Computed values

compound & symmetry & functional & atomic volume [Å³/atom] \\
\hline
ordered Si$_{0.25}$Ge$_{0.75}$ & P$\bar{4}$m2 & PBEsol & 22 \\